PBE0-D3(BJ)/SMD//B3LYP-D4 with no outer waters run on binding of C₂O₄²⁻ to [Mn(C₂O₄)(H₂O)₄] in water to give [Mn(C₂O₄)₂(H₂O)₂]²⁻ and 2 H₂O, ligand, in any protonation state: oxalate (remark: the same calculation in ωB97M-V/SMD missed its lab check; the method's mean absolute error on like measurements is 10.0 log units) finished: log stability constant (log₁₀ K) at 25 °C = 8.3
TASK on r2SCAN+rVV10 geometries run on polar Pca2_1 ZrO₂(111) slab between the (0001) faces of two ruthenium electrodes shorted together, 6 cation planes thick, hcp Ru strained to fit the film, abrupt single-domain model, polarization counted from cubic fluorite, with 1/2 H added for each outermost cation at its top interface, polarized toward the top interface (remark: not checked against measurements) finished: change in electron barrier height at the top interface relative to the stoichiometric interface = -0.13 eV
rev-vdW-DF2 run on TS for inward diffusion of F at Al-terminated NiAl(100), 10.6 fluorine atoms per square nanometre adsorbed (7 per cell), the most weakly bound one between its most stable site up to 2.15 Å deep and its most stable site 2.15 to 4.3 Å deep, the others staying on the surface (remark: run without spin, though it may be magnetic) finished: height h of F above the top atoms of the bare surface = -3.62 Å, F–Al NN distance = 1.82 Å, F–Ni NN distance = 2.04 Å, shortest distance from this fluorine atom to another fluorine atom of the layer = 5.60 Å, AIM atomic charge q_F = -0.98 e
r2SCAN on HSE06 geometries run on 4H-silicon carbide, sulfur–boron defect pair (S_C–B_C), 4H polytype, charge 0, spin 1/2, on the hexagonal site of C and the quasi-cubic site of C, about C1 symmetry, nucleus: S with 4 Si at 2.16 to 2.28 Å, part of the defect, 2.28 Å from the atom with the most spin (remark: probably depends on the cell's size) finished: ³³S NQCC = 4.23 MHz, Voronoi spin population of the atom = 0.024 electrons
HSE06 on r2SCAN geometries run on amorphous In-Ga-Zn oxide (In:Ga:Zn = 2:3:1), O atom (bonded to 1 In and 2 Ga; 3.39 Å from the defect) at an O vacancy (charge 0; the missing O was bonded to 2 In, 1 Ga and 1 Zn; nearest metals In at 1.9 Å, Ga at 2.2 Å, Zn at 2.4 Å, In at 2.8 Å and Ga at 3.5 Å) (remark: such values missed their lab check; a learned potential made the glass) finished: nuclear quadrupole coupling constant C_Q of ¹⁷O = 6.31 MHz
HSE06 run on monoclinic hafnia (space group P2₁/c), vacancy–lutetium defect pair (V_O–Lu_Hf), 3-fold Hf-coordinated O site, mean distance 2.08 Å, total magnetic moment 0 μB for q = +1 and 1 μB for q = 0, metastable configuration for q = 0 (remark: such values missed their lab check) finished: structural relaxation energy of the q = +1 state from the atomic positions of the q = 0 state = 1.31 eV, Huang–Rhys factor for lattice relaxation after the charge-state change 0 → +1, evaluated in charge state +1 = 44, accepting-mode phonon energy ħΩ for charge state +1, along the +1/0 configuration coordinate = 25 meV, structural relaxation energy of the q = 0 state from the atomic positions of the q = +1 state = 1.32 eV, Huang–Rhys factor for lattice relaxation after the charge-state change +1 → 0, evaluated in charge state 0 = 43, accepting-mode phonon energy ħΩ for charge state 0, along the +1/0 configuration coordinate = 26 meV
HSE06 on r2SCAN geometries run on amorphous gallium-zinc oxide (1:2 Ga:Zn), O atom (bonded to 1 Ga and 4 Zn; to 4 Zn without the defect; 3.32 Å from the defect) at an O vacancy (charge 0; the missing O was bonded to 4 Zn; nearest metals Zn at 1.5 Å, Zn at 1.6 Å, Zn at 1.9 Å, Zn at 2.2 Å and Zn at 3.1 Å) (remark: such values missed their lab check; a learned potential made the glass; the sign means little, as η is near 1) finished: nuclear quadrupole coupling constant C_Q of ¹⁷O = -1.17 MHz
ωB97M-V/C-PCM//B3LYP-D4 run on Si–Ge bond cleavage in SiF₃-Ge(SiH₃)₃ (a cluster model of SiGe) by F⁻ in aqueous solution, associative attack at 1 molar etchant, with 3 more water molecules included explicitly (remark: this method missed its lab check; in ωB97M-V/SMD it lies below a neighboring minimum, so is no barrier from that side) finished: ΔG(isolated reactants → H-transfer TS4) at 25 °C = -19.6 kJ/mol
HSE06 run on α-aluminum oxide, zirconium–zirconium defect pair (Zr_Al–Zr_Al), charge +1, spin 1/2, about D3 symmetry, nucleus: Zr with 6 O at 2.02 to 2.16 Å, part of the defect and with the most spin, mean of 2 alike (remark: hardly checked against measurements for such a metal; much of the isotropic part may be the PAW potential's error; the isotropic part is numerically unsure by about 3 MHz; the orbital term is left out, and may be large; the isotropic part lacks core polarization) finished: a_iso(⁹¹Zr) = 28.8 MHz
r2SCAN run on amorphous gallium-zinc oxide (5:1 Ga:Zn), Zn atom (bonded to 4 O; 4.00 Å from the defect) at an O vacancy holding one H (charge -1; as H on metal; the missing O was bonded to 2 Ga and 1 Zn; nearest metals Ga at 1.6 Å, Ga at 1.6 Å, Zn at 2.3 Å, Ga at 2.9 Å and Ga at 3.1 Å) (remark: such values missed their lab check; a learned potential made the glass; metals trap two of the electrons) finished: ⁶⁷Zn quadrupole coupling constant (C_Q) = -15.6 MHz, asymmetry parameter η of the electric field gradient tensor = 0.86
optB88-vdW//rev-vdW-DF2 run on the reaction IrCp(CO)2* → IrCp(CO)* + CO* on Ir(111) precovered with 7.4 O per nm², 1.61 nm² cell (remark: the same calculation in rev-vdW-DF2 missed its lab check on clean surfaces' barriers; it binds differently on the clean surface) finished: transition-state destabilisation relative to the clean surface, both energies referenced to the gas (positive = less stable) = 0.93 eV
RPBE//rev-vdW-DF2 run on SiH4 adsorbed on Si-terminated MnP-type RhSi(011) (axes b < a < c) precovered with 12.6 Si per nm², 1.58 nm² cell (remark: the same calculation in rev-vdW-DF2 missed its lab check on clean surfaces; the search may have missed a lower arrangement of the layer) finished: Ead (negative = bound) = 0.13 eV
r2SCAN+rVV10 on rev-vdW-DF2 geometries run on pristine (111) facet of Ag, ordered monolayer of the sulfonic acid C8H18O3S (R-SO3H → RSO3* + ½ H2, R = octyl) (remark: this kind of calculation missed its lab check) finished: grafting density giving the lowest per-molecule energy (of 3.47, 3.97 and 4.63) = 4.63 molecules/nm²
r2SCAN run on CdTe (space group F-43m), N on Te's site at the Te core of the 30° Shockley partial, Burgers vector 1/6⟨112⟩, line along ⟨110⟩, glide plane (111), lowest core structure found, one defect per 18.5 Å of line (remark: this method missed its lab check in Si; includes the potential of a charged line, which depends on the cell) finished: binding energy to the dislocation, positive if they attract, Fermi level 57% of the way up the gap, charge +1 at the core and -1 in the bulk = 0.21 eV, defect–dislocation binding energy for q = -1, positive for attraction = -0.11 eV
PBEsol run on F diffusion along the Σ7 (321)[-111] symmetric tilt grain boundary in fcc Rh (remark: the same calculation in r2SCAN missed its lab check) finished: Q along [1̄11] (formation + migration) = 1.36 eV, Q along [14̄5] (formation + migration) = 1.92 eV, change in diffusion activation energy from bulk to boundary (direction of lowest activation energy) = -1.11 eV, Qgb,min − Q_bulk + E_seg = -2.57 eV
LDA run on Sr/Sn co-substituted wurtzite GaN with cation-site fractions of 16.7% Sr and 16.7% Sn, cell and ions relaxed to zero stress, single Ga₃₂Sr₈Sn₈N₄₈ SQS cell (remark: the same calculation in HSE06 missed its lab check) finished: calculated bandgap (counting any defect levels) = 0.31 eV
RPBE//r2SCAN+rVV10 run on GaF₃(011̄2) at its fivefold site, reaction Ga(CH3CN)* + 3 F* → Ga vacancy + GaF3(CH3CN)(g) at a top Ga atom (originally bonded to 5 F), simulation cell with a 2.01 nm² cross-section parallel to the surface (remark: not checked against measurements) finished: energy change on desorption of the etch product = 2.37 eV
RPBE run on Al5W (space group P6322), interstitial C next to a vacancy of Al, vacancy on the 6g Al site (remark: not checked against measurements) finished: formation energy relative to the most stable C site in the extreme Al-rich limit, where a native defect has zero formation energy = 0.97 eV, formation energy relative to the most stable C site in the extreme W-rich limit, where a native defect has zero formation energy = 0.49 eV, E_f − E_f,min for C sites at mid-range chemical potentials = 0.73 eV
transition-state theory on HSE06-D3(BJ) on r2SCAN+rVV10 geometries run on single Cl atom on free-standing single-layer 1H-WSe₂ with a monovacancy in the upper Se plane (remark: not checked against measurements; bonds of the sheet break open; the atom probably desorbs more easily than it passes; rough, by a factor of ten or more; no tunnelling) finished: log10(k / s⁻¹) for passage through the sheet from the landing site on approach from above, 25 °C = -110.0, log10(k / s⁻¹) for passage through the sheet from the landing site on approach from above, 400 °C = -41.7
r2SCAN run on amorphous In-Ga-Zn oxide (In:Ga:Zn = 5:1:3), In atom (neighbours O at 2.07, 2.07, 2.10 and 2.15 Å; H at 1.81 Å; nearest metal Zn at 3.22 Å; 1.81 Å from the defect) at interstitial H (charge -1; as H on metal; nearest metals In at 1.8 Å, In at 1.9 Å, Zn at 2.7 Å, Zn at 3.4 Å and In at 3.4 Å) (remark: such values missed their lab check, which had only other elements; a learned potential made the glass; usually not the lowest form at this charge; includes a lasting rearrangement of the glass) finished: nuclear quadrupole interaction constant C_Q(¹¹⁵In) = 151 MHz, asymmetry parameter η of the electric field gradient tensor = 0.84
ωB97M-V//ωB97X-D3(BJ) run on gas-phase abstraction Ru(C2H5)Cp(CO)2 + O → Ru(C2H4)Cp(CO)2 + OH (remark: this method missed its lab check on activation energies) finished: H(TS) − H(separated reactants) at 298 K on the triplet (S = 1) surface = 1.9 kJ/mol
HSE06 run on quartz (silica) (space group P3₂21), tin–germanium defect pair (Sn_Si–Ge_Si), spin-polarized, total moment 1 μB at charge state -1 and 0 μB at charge state -2 (remark: the same atoms are lower as another defect; such barriers missed their lab check, and real ones can be far lower) finished: classical electron-capture energy barrier from the crossing of the configuration-coordinate curves, initial charge -1 = 0.00 eV, ΔEb for e⁻ capture (Marcus), initial charge state -1 = 0.00 eV
r2SCAN+rVV10 run on 5-layer stack of InSe in AbbA BccB AbbA BccB CaaC stacking, stacking sequence read from the bottom up, capital letters denote anions (remark: not checked against measurements) finished: calculated bandgap = 1.10 eV
r2SCAN run on As dangling bond (backed by two Ga and one In) with added OH near the interface of Al2O3 on In0.5Ga0.5As(110), depth 1.0 Å in In₀.₅Ga₀.₅As, interface 2 = lower (110) In₀.₅Ga₀.₅As face meeting Al₂O₃ (remark: one site in one model; the site was built around H, so may be tight; a lower structure may be missing; the passivant also bonds to other atoms; not checked against measurements) finished: binding energy of OH at the defect relative to a free OH radical (positive if bound), same charge -1 before and after = 1.20 eV, Eb(OH) relative to the isolated OH radical, Eb > 0 if bound, EF = EV of In₀.₅Ga₀.₅As = 2.24 eV, energy to remove the bound OH as a free radical, with EF at mid-gap of In₀.₅Ga₀.₅As = 2.15 eV, binding energy (positive if bound) relative to a free OH radical, Fermi level at the CBM of In₀.₅Ga₀.₅As = 2.05 eV